First-principles data

rev-vdW-DF2 run on a bilayer of α-In2Se3-type In2Te3 (fourfold side down) sliding from AbBcA BcCaB to AbBcA CaAbC stacking, sites lettered from the bottom, anions in capitals (remark: not checked against measurements; rough, as the gap is nearly or fully closed; a layer's own planes slip at some shifts, so it may keep its form only by symmetry) finished: change in electrostatic potential difference across the slab (vacuum above minus vacuum below) = 26.4 mV, switchable 2D polarization (half the absolute change in out-of-plane dipole moment per unit area) = 0.117 pC/m
HSE06-D3(BJ) on r2SCAN+rVV10 geometries run on a bilayer of MoSSe (Se-Mo-S from the bottom) on MoSSe (S-Mo-Se from the bottom) sliding from AbA BcB to AbA CaC stacking, under a vertical pressure of 2 GPa, sites lettered from the bottom, anions in capitals (remark: not checked against measurements) finished: change in electrostatic potential difference across the slab (vacuum above minus vacuum below) = 115.0 mV, switchable 2D polarization (half the absolute change in out-of-plane dipole moment per unit area) = 0.509 pC/m
HSE06-D3(BJ) on r2SCAN+rVV10 geometries run on parallel GaS bilayer along the AbbA BccB → AbbA CaaC sliding path, under a vertical pressure of 4 GPa, sites lettered from the bottom, anions in capitals (remark: not checked against measurements) finished: change in electrostatic potential difference across the slab (vacuum above minus vacuum below) = 42.9 mV, switchable 2D polarization (half the absolute change in out-of-plane dipole moment per unit area) = 0.190 pC/m
r2SCAN+rVV10 run on parallel-stacked InTe bilayer (GaSe structure) along the AbbA BccB → AbbA CaaC sliding path, sites lettered from the bottom, anions in capitals (remark: not checked against measurements) finished: change in electrostatic potential difference across the slab (vacuum above minus vacuum below) = 65.6 mV, switchable 2D polarization (half the absolute change in out-of-plane dipole moment per unit area) = 0.290 pC/m, energy per unit area required to separate the layers = 14.14 meV Å⁻², barrier height along the sliding path = 22.06 meV per unit cell, interlayer sliding barrier per unit area = 1.379 meV Å⁻², maximum shear stress along the interlayer sliding path = 282 MPa
HSE06-D3(BJ) on r2SCAN+rVV10 geometries run on antiparallel bilayer of GaSe-type AlSe on ZrS2 sliding from AbC AccA to AbC BaaB stacking, sites lettered from the bottom, anions in capitals, strained to a common lattice (remark: not checked against measurements) finished: change in electrostatic potential difference across the slab (vacuum above minus vacuum below) = -27.0 mV, switchable 2D polarization (half the absolute change in out-of-plane dipole moment per unit area) = 0.119 pC/m
r2SCAN+rVV10 run on bilayer of boron phosphide on MoSSe (S-Mo-Se from the bottom) sliding from AbA Bc to AbA Ca stacking, sites lettered from the bottom, anions in capitals, strained to a common lattice (remark: not checked against measurements; only one of the two stackings is stable, so it can't switch) finished: change in electrostatic potential difference across the slab (vacuum above minus vacuum below) = -0.4 mV, switchable 2D polarization (half the absolute change in out-of-plane dipole moment per unit area) = 0.002 pC/m
HSE06-D3(BJ) on r2SCAN+rVV10 geometries run on a bilayer of HfSSe (Se-Hf-S from the bottom) on GaSe sliding from AbbA BaC to AbbA CbA stacking, sites lettered from the bottom, anions in capitals, strained to a common lattice (remark: not checked against measurements) finished: change in electrostatic potential difference across the slab (vacuum above minus vacuum below) = -33.3 mV, switchable 2D polarization (half the absolute change in out-of-plane dipole moment per unit area) = 0.147 pC/m
HSE06-D3(BJ) on r2SCAN+rVV10 geometries run on bilayer of BiTeI (I-Bi-Te from the bottom) on BiTeI (Te-Bi-I from the bottom) sliding from AbC AcB to AbC BaC stacking, sites lettered from the bottom, anions in capitals (remark: not checked against measurements) finished: change in electrostatic potential difference across the slab (vacuum above minus vacuum below) = -7.6 mV, switchable 2D polarization (half the absolute change in out-of-plane dipole moment per unit area) = 0.034 pC/m
HSE06-D3(BJ) on r2SCAN+rVV10 geometries run on SnS2-supported PtSSe layer (Se-Pt-S bottom to top) under the AbC AbC → AbC BcA sliding transition, sites lettered from the bottom, anions in capitals, strained to a common lattice (remark: not checked against measurements) finished: change in electrostatic potential difference across the slab (vacuum above minus vacuum below) = 76.9 mV, switchable 2D polarization (half the absolute change in out-of-plane dipole moment per unit area) = 0.341 pC/m
HSE06-D3(BJ) on r2SCAN+rVV10 geometries run on parallel bilayer GaSe (lower)/MgBr2 (upper) under interlayer sliding (initial stacking AbbA BcA, final stacking AbbA CaB), sites lettered from the bottom, anions in capitals, strained to a common lattice (remark: not checked against measurements) finished: change in electrostatic potential difference across the slab (vacuum above minus vacuum below) = 5.0 mV, switchable 2D polarization (half the absolute change in out-of-plane dipole moment per unit area) = 0.022 pC/m